Calculated properties

| formula | space group | system | method | remark | result |
|---|---|---|---|---|---|
| PtPb4S4Se | No. 166 | - | rev-vdW-DF2 | doubtful | DOS within ~0.2 eV of E_F 0.335 states/eV per atom |
| AlZn2Cu3 | No. 65 | - | vdW-DF-C09 | - | DOS within ~0.2 eV of E_F 0.194 states/eV per atom |
| CuAu | No. 141 | - | HSE06 | - | DOS within ~0.2 eV of E_F 0.221 states/eV per atom; mean magnitude of the group velocity on the Fermi surface 14.07 10⁵ m/s |
| RbKO6 | C2/m | - | r2SCAN | - | DOS within ~0.2 eV of E_F 1.563 states/eV per atom |
| AuZr2P | No. 38 | - | r2SCAN | - | DOS within ~0.2 eV of E_F 0.630 states/eV per atom; mean magnitude of the group velocity on the Fermi surface 3.742 10⁵ m/s; Drude ħω_p (rms average over x, y and z) 3.926 eV; bulk resistivity × MFP, directional mean 14.68 10⁻¹⁶ Ω m² |
| A15 GaV3 | No. 223 | strained +3.6% in shear between [110] and [001] | r2SCAN | - | DOS within ~0.2 eV of E_F 1.623 states/eV per atom; strain energy per atom 0.721 meV/atom; τ 0.588 GPa |
| ZrHfSiP | No. 160 | cell parameters taken from HfZrAsP | LAK | - | DOS within ~0.2 eV of E_F 0.602 states/eV per atom; mean magnitude of the group velocity on the Fermi surface 3.217 10⁵ m/s |
| InLaZn2Si | No. 107 | cell parameters taken from Mg2LaInSi | r2SCAN | - | DOS within ~0.2 eV of E_F 0.565 states/eV per atom; Drude ħω_p (rms average over x, y and z) 4.018 eV; intraband plasma energy for polarisation parallel to the basal plane 3.823 eV; free-carrier plasma energy in the c direction 4.383 eV; bulk resistivity × MFP, directional mean 16.86 10⁻¹⁶ Ω m²; bulk resistivity × MFP, basal plane 19.30 10⁻¹⁶ Ω m² |
| CsHgSb | R3m | - | LDA | - | DOS within ~0.2 eV of E_F 0.071 states/eV per atom |
| PtYP | No. 187 | - | r²SCAN+SOC | - | DOS within ~0.2 eV of E_F 0.362 states/eV per atom; mean magnitude of the group velocity on the Fermi surface 5.554 10⁵ m/s |
| Heusler SnPd2Hf | - | +1.6% (001) biaxial strain, out-of-plane dimension fixed | LDA | - | DOS within ~0.2 eV of E_F 0.408 states/eV per atom; mean magnitude of the group velocity on the Fermi surface 5.228 10⁵ m/s; strain energy per atom 8.893 meV/atom; mean in-plane stress σ_∥ (positive = tensile) 5.221 GPa |
| Mo2ZnC | P-6m2 | - | mBEEF | - | DOS within ~0.2 eV of E_F 0.394 states/eV per atom; mean magnitude of the group velocity on the Fermi surface 3.181 10⁵ m/s |